First-principles data

compound & space group & case & lab value & functional & result \\
\hline
Pt$_{2}$MgBaO$_{6}$ & No. 63 & - & - & DFT (r2SCAN) & total magnetic moment per atom 0.00 Bohr magnetons per atom \\
Co$_{2}$Fe$_{9}$VSi$_{4}$ & No. 65 & - & - & DFT (r2SCAN) & largest atom-resolved magnetic moment 2.85 μ_B; μ_0M_s 1.27 T; Fermi-level spin polarization magnitude 40 %; E(lowest non-FM order) − E(FM) 49 meV per magnetic atom \\
NbAlSrO$_{5}$ & No. 15 & - & - & DFT (r2SCAN) & mean atomic volume 13.3 Å3/atom \\
InNaP$_{2}$ & No. 113 & - & - & G0W0 with spin-orbit coupling & computed energy gap 1.84 eV \\
AuBa$_{2}$P & No. 225 & temperature: 600, bands: hse06, carriers: electrons, doping: 19 & - & strained cells' levels (r²SCAN, without spin-orbit coupling) & conduction-band deformation potential 3.2 eV \\
Pt$_{5}$Pd$_{3}$Se$_{8}$ & No. 47 & - & - & Boltzmann equation in r²SCAN & proportion of κ$_{L}$ due to wave-like phonon tunnelling at 300 K (Boltzmann equation, r2SCAN) 1.24 % \\
high-temperature barium metagermanate & - & - & BaGeO3 (hexagonal): density 4.73 g/cm³ & DFT (r2SCAN) & density ρ 5.02 g/cm3; decomposition energy (negative if stable) 15 meV/atom; cohesive energy of the solid 5.37 eV/atom \\
ScC$_{2}$O$_{4}$N$_{2}$H$_{4}$F & No. 85 & - & - & hybrid DFT (HSE06) & formation energy per atom -1.50 eV/atom \\
cadmium titanium oxide (CdTiO$_{3}$) & No. 26 & - & - & r²SCANh & clamped-ion dielectric permittivity ε(∞) 5.71; frequency of the lowest-lying optic mode at the zone centre 39 cm-1; ω$_{max}$(Γ) with LO–TO splitting 803 cm-1 \\
TaSi$_{2}$P$_{4}$ & No. 160 & spin-orbit: if heavy & - & Eliashberg theory (on r²SCAN's linear response, with PBEsol's spin-orbit correction) & clean-limit coherence length (r2SCAN, with any SOC correction) 40 nm; superconducting gap variation across the Fermi surface (r2SCAN, SOC-corrected where applicable) 89 %; product λ⟨ω²⟩ of EPC constant and mean square phonon frequency in r2SCAN, with any SOC correction 330 meV² \\
ordered Hg$_{0.25}$Zn$_{0.75}$Sb$_{2}$ & No. 4 & temperature: 600, bands: hse06, carriers: holes, doping: 19 & - & strained cells' levels (r²SCAN, without spin-orbit coupling) & hole deformation potential 1.7 eV \\
TaHfCN & No. 123 & - & - & r²SCAN with the coupling to phonons & electronic heat capacity coefficient γ$_{el}$ (r2SCAN functional) 5.75 mJ/(mol K²) \\
Cd$_{6}$Pt$_{6}$Rb & No. 71 & - & - & DFT (r2SCAN) & ρ(300 K) 22.2 micro-ohm cm \\
Sn$_{2}$Ru$_{4}$NbY & No. 123 & - & - & DFT (r2SCAN) & density ρ 10.17 g/cm3; cohesive energy of the solid 5.73 eV/atom; total DOS at the Fermi energy 0.014 per eV per atom \\
Ge2SiAs2 & C2/m & - & - & r²SCAN0 & computed energy gap 2.22 eV \\
Ga$_{30}$CdP$_{30}$S & No. 146 & - & - & r²SCANh & total magnetic moment per atom 0.00 Bohr magnetons per atom \\